Relaxed structures from a DFT study of Cd on B's site at the As core of the 90° Shockley partial in BAs (F-43m)

They can include metastable forms and reference structures, such as a clean host or a free molecule. Learned potentials proposed many of the starting structures, and made any amorphous part.

The defect in the dipole's cell (As288B287Cd, charge -3), relaxed in r2SCAN:
576
Lattice="16.5858 -16.6472 0.0114 18.557 16.6472 -0.0169 0 0 13.5337" pbc="T T T"
As 17.33 -14.207 0.03
B 19.239 -13.493 0.027
As 13.275 -11.456 0.013
As 19.153 -11.422 0.017
B 15.23 -10.746 0.018
B 21.07 -10.699 0.01
As 9.279 -8.674 0.012
As 15.202 -8.661 0.013
As 21.046 -8.645 0.007
B 17.161 -7.968 0.013
As 17.186 -5.891 0.013
B 24.95 -5.251 0.011
B 7.257 -5.164 0.008
B 13.266 -5.176 0.008
B 19.15 -5.2 0.009
As 30.684 -3.269 -0.002
As 25.003 -3.199 0.027
As 7.192 -3.074 0.003
As 13.345 -3.09 0.01
As 19.239 -3.126 0.012
B 3.221 -2.425 0.028
B 15.36 -2.42 0.012
B 21.208 -2.438 0.005
As 21.383 -0.358 0.013
As 32.376 -0.385 0.016
As 15.575 -0.346 0.026
B 17.56 0.344 0.015
As 29.963 2.328 0
As 17.791 2.417 0.012
As 6.49 2.491 0.006
As 12.061 2.549 0.022
B 19.778 3.115 0.012
B 25.766 3.129 0.02
B 31.91 3.104 0.008
B 13.998 3.17 0.007
As 14.077 5.219 0.002
As 19.886 5.191 0.007
As 25.805 5.201 0.029
B 16.022 5.892 0.004
B 21.866 5.884 0.008
B 27.827 5.852 -0.001
As 16.059 7.95 0.003
As 21.902 7.968 0.004
B 12.199 8.63 -0.01
B 17.998 8.654 0.002
B 23.87 8.672 0.004
As 12.197 10.666 -0.007
As 17.984 10.724 0.002
As 23.857 10.763 0
B 14.13 11.341 -0.002
B 19.919 11.433 0.003
As 19.847 13.508 0.008
B 15.967 14.167 0.003
B 26.956 -2.614 0.101
As 3.002 -0.334 0.078
B 1.013 0.353 0.055
B 6.742 0.396 0.08
B 11.601 0.566 0.297
As 27.297 -0.649 0.519
B 9.949 0.564 0.992
As 9.325 2.54 1.524
B 10.283 -5.122 1.648
As 10.307 -3.005 1.59
As 29.512 -0.598 1.598
B 7.362 5.969 1.64
As 14.399 -14.229 1.713
B 16.325 -13.507 1.717
As 16.232 -11.434 1.709
As 22.04 -11.396 1.692
B 12.246 -10.792 1.703
B 18.169 -10.733 1.707
As 12.233 -8.678 1.696
As 18.139 -8.661 1.703
As 23.934 -8.648 1.674
B 8.287 -7.954 1.706
B 14.209 -7.974 1.705
B 20.081 -7.96 1.7
B 25.878 -8.007 1.687
As 25.885 -5.98 1.695
As 14.232 -5.879 1.706
As 20.104 -5.895 1.7
As 8.292 -5.832 1.695
B 27.832 -5.374 1.727
B 16.215 -5.198 1.706
B 22.053 -5.212 1.693
As 4.247 -3.096 1.72
As 16.3 -3.118 1.711
As 22.127 -3.144 1.698
B 29.737 -2.63 1.695
B 24.078 -2.483 1.707
B 6.203 -2.361 1.731
B 12.389 -2.356 1.683
B 18.29 -2.429 1.706
As 18.47 -0.354 1.718
As 24.221 -0.397 1.692
B 20.457 0.338 1.71
B 33.254 0.334 1.714
B 14.691 0.357 1.727
As 26.714 2.316 1.708
As 14.897 2.432 1.7
As 20.731 2.411 1.705
As 3.639 2.456 1.712
B 28.852 2.958 1.686
B 16.859 3.117 1.703
B 22.763 3.089 1.704
B 5.515 3.196 1.69
B 11.176 3.304 1.681
As 28.818 5.106 1.685
As 16.965 5.188 1.697
As 22.846 5.182 1.702
As 11.204 5.306 1.685
B 13.144 5.926 1.689
B 18.925 5.888 1.697
B 24.836 5.892 1.718
As 13.164 7.961 1.688
As 18.967 7.964 1.695
As 24.864 7.988 1.705
B 15.099 8.639 1.696
B 20.923 8.667 1.695
As 15.086 10.688 1.698
As 20.912 10.749 1.696
B 17.003 11.41 1.695
B 22.864 11.466 1.695
As 16.933 13.479 1.695
B 18.84 14.197 1.7
As 18.63 16.289 1.717
As 27.844 -3.368 1.753
As 12.727 -0.287 1.767
B 3.968 0.378 1.78
As 6.036 -0.262 1.873
B 26.188 0.271 1.855
As 9.846 -0.237 3.028
B 8.348 3.278 3.247
B 9.407 -2.297 3.29
As 8.33 5.298 3.309
As 17.324 -14.208 3.412
B 19.236 -13.493 3.411
As 13.272 -11.462 3.395
As 19.148 -11.427 3.399
B 15.228 -10.751 3.398
B 21.069 -10.72 3.391
As 9.277 -8.684 3.392
As 15.201 -8.668 3.395
As 21.039 -8.663 3.389
B 11.248 -7.956 3.383
B 17.16 -7.973 3.394
B 22.971 -7.978 3.373
As 17.185 -5.896 3.394
As 22.98 -5.936 3.382
As 11.258 -5.837 3.368
B 24.92 -5.307 3.379
B 13.254 -5.163 3.398
B 19.147 -5.203 3.392
B 7.31 -5.103 3.397
As 24.951 -3.279 3.387
As 30.655 -3.231 3.412
As 13.312 -3.068 3.408
As 19.234 -3.129 3.394
As 7.301 -2.969 3.393
B 26.867 -2.614 3.408
B 3.201 -2.427 3.405
B 15.341 -2.413 3.407
B 21.198 -2.443 3.392
As 21.381 -0.366 3.405
As 32.286 -0.391 3.372
As 2.969 -0.338 3.429
As 15.544 -0.339 3.446
B 17.543 0.345 3.421
B 23.353 0.293 3.41
B 30.265 0.276 3.366
B 0.988 0.352 3.416
B 11.788 0.392 3.442
As 17.789 2.418 3.397
As 23.712 2.361 3.414
As 29.955 2.357 3.37
As 12.024 2.477 3.37
As 6.468 2.558 3.395
B 25.803 3.023 3.42
B 13.974 3.132 3.388
B 19.777 3.116 3.393
B 31.912 3.102 3.378
As 25.829 5.142 3.406
As 14.065 5.194 3.38
As 19.887 5.194 3.389
B 27.831 5.836 3.384
B 16.014 5.878 3.387
B 21.869 5.888 3.388
B 10.251 5.963 3.37
As 16.053 7.94 3.385
As 10.256 7.984 3.378
As 21.91 7.98 3.386
B 12.206 8.611 3.389
B 17.992 8.65 3.386
B 23.883 8.699 3.388
As 12.203 10.636 3.398
As 17.979 10.722 3.385
As 23.884 10.801 3.385
B 14.115 11.361 3.395
B 19.912 11.429 3.386
As 19.835 13.504 3.387
B 15.949 14.169 3.387
As 26.536 -0.599 3.592
B 6.928 0.564 3.695
B 8.571 0.559 4.402
As 9.187 2.522 4.925
As 10.294 -3.007 5.04
B 7.369 5.953 5.027
As 14.375 -14.231 5.1
B 16.313 -13.517 5.101
As 16.223 -11.442 5.094
As 22.036 -11.389 5.09
B 12.271 -10.76 5.086
B 18.162 -10.74 5.091
As 12.248 -8.663 5.077
As 18.131 -8.668 5.088
As 23.936 -8.655 5.06
B 8.287 -7.965 5.084
B 14.218 -7.966 5.085
B 20.072 -7.973 5.082
B 25.876 -7.995 5.075
As 25.874 -5.968 5.08
As 14.239 -5.878 5.084
As 20.091 -5.911 5.083
As 8.291 -5.843 5.083
B 27.815 -5.328 5.082
B 16.22 -5.198 5.086
B 22.034 -5.237 5.077
B 10.276 -5.126 5.065
As 27.793 -3.296 5.083
As 22.097 -3.182 5.082
As 4.226 -3.112 5.086
As 16.309 -3.122 5.089
B 24.038 -2.577 5.082
B 29.655 -2.523 5.085
B 6.162 -2.364 5.082
B 12.339 -2.351 5.121
B 18.295 -2.43 5.087
As 24.288 -0.548 5.085
As 18.486 -0.355 5.096
As 29.427 -0.433 5.086
B 20.459 0.341 5.088
B 27.5 0.294 5.083
B 33.182 0.33 5.093
B 3.853 0.374 5.126
B 14.571 0.364 5.15
As 26.962 2.341 5.08
As 14.88 2.431 5.091
As 20.721 2.414 5.084
As 3.635 2.461 5.091
B 16.853 3.112 5.086
B 22.739 3.097 5.082
B 28.935 3.07 5.079
B 5.519 3.215 5.091
B 11.126 3.172 5.058
As 11.176 5.229 5.058
As 16.961 5.185 5.08
As 22.84 5.183 5.079
As 28.867 5.161 5.074
B 13.126 5.879 5.072
B 18.922 5.885 5.079
B 24.837 5.871 5.076
As 13.158 7.919 5.07
As 18.965 7.96 5.076
As 24.865 7.977 5.073
B 15.093 8.621 5.075
B 20.92 8.662 5.076
As 15.085 10.677 5.074
As 20.908 10.743 5.074
B 17 11.41 5.076
B 22.855 11.459 5.072
As 16.932 13.485 5.078
B 18.842 14.198 5.081
As 18.614 16.288 5.092
As 5.803 -0.283 5.174
As 12.494 -0.263 5.244
As 8.677 -0.265 6.406
As 26.534 -0.598 6.573
As 11.272 -5.859 6.749
B 9.138 -2.327 6.664
B 25.803 3.023 6.74
B 8.345 3.257 6.66
As 25.829 5.142 6.747
As 8.321 5.283 6.714
B 10.249 5.943 6.747
As 12.201 10.632 6.745
As 17.325 -14.21 6.795
B 19.236 -13.497 6.792
As 13.272 -11.459 6.785
As 19.149 -11.428 6.784
B 15.228 -10.749 6.786
B 21.065 -10.707 6.777
As 9.278 -8.683 6.778
As 15.199 -8.664 6.781
As 21.037 -8.656 6.774
B 11.253 -7.967 6.766
B 17.159 -7.971 6.781
B 22.97 -7.975 6.756
As 17.182 -5.894 6.781
As 22.98 -5.934 6.766
B 24.92 -5.305 6.779
B 7.258 -5.163 6.772
B 13.265 -5.179 6.775
B 19.146 -5.203 6.778
As 24.951 -3.279 6.777
As 30.653 -3.232 6.759
As 7.193 -3.073 6.768
As 13.345 -3.092 6.777
As 19.23 -3.129 6.782
B 26.867 -2.612 6.757
B 3.22 -2.423 6.792
B 15.359 -2.421 6.78
B 21.196 -2.443 6.775
As 21.377 -0.366 6.771
As 32.283 -0.392 6.809
As 2.997 -0.335 6.834
As 15.573 -0.346 6.794
B 17.556 0.343 6.782
B 23.351 0.292 6.76
B 30.263 0.276 6.806
B 1.002 0.352 6.806
B 6.745 0.396 6.845
As 17.789 2.416 6.778
As 23.711 2.361 6.75
As 29.955 2.358 6.792
As 6.49 2.49 6.773
As 12.061 2.549 6.79
B 19.775 3.114 6.776
B 31.912 3.104 6.783
B 13.998 3.168 6.776
As 14.077 5.215 6.771
As 19.884 5.191 6.771
B 27.831 5.837 6.763
B 16.021 5.89 6.769
B 21.864 5.882 6.769
As 16.059 7.948 6.767
As 10.254 7.972 6.75
As 21.902 7.968 6.767
B 12.204 8.606 6.751
B 17.997 8.655 6.767
B 23.867 8.68 6.759
As 17.983 10.726 6.767
As 23.856 10.768 6.761
B 14.113 11.359 6.752
B 19.918 11.433 6.767
As 19.846 13.509 6.77
B 15.947 14.168 6.766
B 11.601 0.566 7.066
B 9.95 0.564 7.76
B 26.189 0.272 8.311
As 9.325 2.54 8.292
As 23.934 -8.648 8.442
B 27.832 -5.373 8.437
B 10.283 -5.122 8.414
As 27.843 -3.367 8.413
As 10.307 -3.005 8.356
B 24.836 5.892 8.435
B 7.362 5.969 8.408
As 24.864 7.988 8.441
As 14.399 -14.228 8.485
B 16.326 -13.507 8.484
As 16.232 -11.434 8.477
As 22.04 -11.396 8.46
B 12.246 -10.792 8.475
B 18.169 -10.733 8.474
As 12.233 -8.678 8.465
As 18.139 -8.661 8.471
B 8.287 -7.954 8.466
B 14.209 -7.974 8.474
B 20.081 -7.96 8.467
B 25.878 -8.007 8.459
As 25.885 -5.98 8.461
As 14.232 -5.879 8.474
As 20.104 -5.895 8.469
As 8.292 -5.832 8.459
B 16.215 -5.198 8.474
B 22.053 -5.212 8.461
As 4.247 -3.096 8.484
As 16.3 -3.118 8.48
As 22.127 -3.144 8.466
B 29.737 -2.63 8.475
B 24.078 -2.483 8.458
B 6.203 -2.361 8.496
B 12.389 -2.356 8.45
B 18.29 -2.429 8.477
As 18.469 -0.354 8.483
As 24.221 -0.397 8.476
As 12.727 -0.287 8.535
B 20.457 0.338 8.472
B 33.254 0.334 8.467
B 3.969 0.378 8.539
B 14.691 0.357 8.496
As 26.714 2.317 8.453
As 14.897 2.432 8.469
As 20.731 2.411 8.465
As 3.639 2.456 8.477
B 28.852 2.958 8.473
B 16.859 3.117 8.47
B 22.763 3.089 8.461
B 5.516 3.196 8.456
B 11.176 3.303 8.45
As 28.818 5.106 8.464
As 16.965 5.188 8.463
As 22.846 5.182 8.456
As 11.204 5.306 8.455
B 13.144 5.926 8.459
B 18.925 5.888 8.462
As 13.164 7.961 8.457
As 18.967 7.964 8.46
B 15.099 8.639 8.453
B 20.923 8.667 8.459
As 15.086 10.688 8.45
As 20.912 10.749 8.46
B 17.003 11.41 8.456
B 22.864 11.466 8.458
As 16.933 13.479 8.456
B 18.84 14.197 8.457
As 18.63 16.289 8.46
As 29.514 -0.598 8.574
As 6.036 -0.263 8.636
As 27.298 -0.648 9.648
As 9.845 -0.238 9.796
B 8.347 3.28 10.014
B 22.984 -7.959 10.14
As 23.003 -5.909 10.149
As 11.259 -5.833 10.134
B 24.95 -5.253 10.146
As 25.003 -3.199 10.137
B 26.956 -2.614 10.065
B 9.406 -2.298 10.057
As 12.024 2.478 10.138
B 25.766 3.129 10.139
As 14.065 5.198 10.15
As 25.806 5.2 10.124
As 8.331 5.301 10.077
B 21.872 5.89 10.149
B 27.827 5.852 10.148
B 10.252 5.968 10.14
As 16.053 7.942 10.148
As 10.256 7.992 10.147
As 21.911 7.979 10.149
B 12.201 8.636 10.15
B 23.885 8.69 10.144
As 12.199 10.67 10.149
As 17.979 10.721 10.149
As 23.885 10.796 10.146
B 14.131 11.344 10.15
B 19.913 11.429 10.15
As 19.836 13.504 10.15
B 15.969 14.168 10.15
As 17.329 -14.206 10.176
B 19.239 -13.489 10.176
As 13.276 -11.459 10.167
As 19.153 -11.422 10.166
B 15.231 -10.748 10.166
B 21.074 -10.712 10.158
As 9.278 -8.675 10.157
As 15.203 -8.665 10.163
As 21.048 -8.652 10.156
B 17.162 -7.97 10.162
B 11.249 -7.949 10.15
As 17.188 -5.893 10.162
B 13.254 -5.161 10.165
B 19.151 -5.199 10.161
B 7.31 -5.104 10.161
As 30.685 -3.267 10.172
As 13.312 -3.066 10.175
As 19.242 -3.126 10.164
As 7.3 -2.969 10.159
B 3.202 -2.429 10.168
B 15.342 -2.412 10.175
B 21.21 -2.437 10.163
As 21.386 -0.358 10.162
As 32.38 -0.384 10.165
As 2.975 -0.337 10.185
As 15.546 -0.339 10.214
B 30.436 0.246 10.191
B 17.546 0.346 10.189
B 23.364 0.304 10.185
B 1 0.353 10.167
B 11.788 0.392 10.21
As 29.963 2.328 10.162
As 17.791 2.419 10.163
As 23.712 2.386 10.172
As 6.468 2.559 10.162
B 13.974 3.134 10.157
B 19.78 3.116 10.157
B 31.91 3.103 10.153
As 19.889 5.195 10.153
B 16.014 5.88 10.152
B 17.993 8.649 10.151
B 6.926 0.565 10.462
B 8.569 0.559 11.169
As 9.187 2.523 11.692
As 12.254 -8.65 11.844
As 23.944 -8.642 11.827
B 20.079 -7.964 11.849
B 25.88 -7.972 11.842
As 25.89 -5.934 11.846
As 8.29 -5.84 11.85
B 27.822 -5.278 11.849
B 22.048 -5.222 11.844
B 10.276 -5.124 11.832
As 22.133 -3.169 11.849
As 10.293 -3.006 11.807
B 24.078 -2.517 11.849
B 6.16 -2.365 11.849
As 26.852 2.684 11.847
B 22.737 3.108 11.849
B 28.921 3.091 11.846
B 11.126 3.174 11.824
As 11.176 5.232 11.825
As 16.963 5.188 11.847
As 22.838 5.191 11.846
As 28.88 5.181 11.841
B 13.123 5.892 11.838
B 18.926 5.885 11.846
B 24.832 5.884 11.843
B 7.372 5.962 11.794
As 13.153 7.94 11.837
As 18.966 7.96 11.843
As 24.863 7.983 11.84
B 15.096 8.619 11.841
B 20.922 8.661 11.843
As 15.09 10.668 11.841
As 20.907 10.742 11.841
B 17.005 11.406 11.843
B 22.857 11.452 11.839
As 16.943 13.479 11.844
B 18.852 14.197 11.848
As 14.393 -14.232 11.867
B 16.322 -13.51 11.868
As 16.23 -11.436 11.861
As 22.039 -11.383 11.857
B 12.278 -10.739 11.853
B 18.168 -10.734 11.858
As 18.137 -8.663 11.854
B 8.286 -7.96 11.851
B 14.222 -7.958 11.852
As 14.243 -5.873 11.851
As 20.103 -5.902 11.85
B 16.223 -5.194 11.853
As 27.839 -3.231 11.85
As 4.226 -3.115 11.853
As 16.312 -3.119 11.856
B 29.761 -2.567 11.852
B 12.339 -2.35 11.888
B 18.299 -2.427 11.854
As 24.257 -0.493 11.852
As 29.578 -0.524 11.853
As 18.493 -0.353 11.862
As 5.8 -0.283 11.941
B 20.468 0.344 11.854
Cd 26.747 0.278 11.851
B 33.281 0.333 11.861
B 3.848 0.374 11.893
B 14.573 0.365 11.917
As 14.882 2.432 11.858
As 20.724 2.418 11.851
As 3.636 2.463 11.858
B 16.855 3.114 11.852
B 5.52 3.218 11.858
As 18.664 16.293 11.859
As 12.494 -0.262 12.01
As 8.675 -0.265 13.173
B 9.137 -2.327 13.432
B 8.344 3.259 13.426
B 11.254 -7.961 13.533
B 22.983 -7.957 13.523
As 11.273 -5.855 13.517
As 23.003 -5.907 13.534
B 30.434 0.247 13.516
B 23.362 0.304 13.519
As 23.711 2.386 13.526
As 8.322 5.286 13.48
B 10.25 5.949 13.511
As 10.255 7.98 13.514
